Calculated properties

[r²SCAN] bcc Mo Σ19 (116)[1-10] symmetric tilt grain boundary containing H, most stable interstitial site, one solute atom per 0.61 nm² (remark: this method missed its lab check): ΔE_seg from a bulk Mo interstitial site (negative = attractive) = -0.98 eV